Simulation summary

* freestanding HfO₂ membrane with (001) faces and 6 cation layers, derived from the polar oIII polymorph (Pca2_1), polar axis c, 1×2 cell, with 2 × (OH⁻ added on the positive face and H⁺ added on the negative face), doped with 1 La for Hf and 1 F for O per 52 Å² cell, dopants in the outermost cation layer at the polarization's positive face: LDA on r²SCAN+rVV10 geometries (remark: the same calculation in r2SCAN+rVV10 missed its lab check) segregation energy from the film's middle (negative if favorable) -1.194 eV per La
* slab model of the monoclinic Hf₀.₅Zr₀.₅O₂ (1̄11) surface (P21/c, free-standing, 6 cation layers), Hf and Zr in alternate planes, bare, doped with 2 La for Hf and 1 O vacancy per 44 Å² cell, dopants in the outermost cation layer: r²SCAN+rVV10 (remark: this method missed its lab check) segregation energy from the film's middle (negative if favorable) -1.502 eV per La
* slab model of the monoclinic ZrO₂ (1̄11) surface (P21/c, free-standing, 6 cation layers), clean surfaces, 2 La substituting for Zr and 1 O vacancy per 44 Å² cell, dopants in the surface cation layer: r²SCAN+rVV10 (remark: this method missed its lab check) segregation energy from the film's middle (negative if favorable) -1.388 eV per La